Simulation summary

compound	space group	theory	result
Ba1 H3 Na1 Ni1	#194	r²SCAN	energy above hull (E_hull) 43 meV/atom; cohesive energy (E_coh) 2.83 eV/atom; D_calc 4.26 g/cc
Np3 Rb3 S8 V1	#166	r²SCAN+rVV10	V-site μ_spin magnitude (incl. SOC) 2.29 μB; net spin moment with SOC 12.60 μB per formula unit
Pt4Ag	I4/mmm	r²SCAN	Pt-site μ_spin magnitude (incl. SOC) 0.00 μB; net spin moment with SOC 0.00 μB per formula unit
Ni4 Pd1 Pt1	#47	r²SCAN	nearest-neighbour Ni–Ni distance 2.53 Å; nearest-neighbour Ni–Pd distance 2.56 Å; nearest-neighbour Ni–Pt distance 2.56 Å